With DFT-r2SCAN, we obtain for an O atom (bonded to 4 In at 2.15 to 2.28 Å) in a-InGaZnO4 (low density, 5.53 g/cc) (no defects, quench #8) (remark: such values missed their lab check; a learned potential made the glass) a ¹⁷O quadrupole coupling constant (C_Q) of 3.26 MHz and an EFG asymmetry parameter η of 0.71.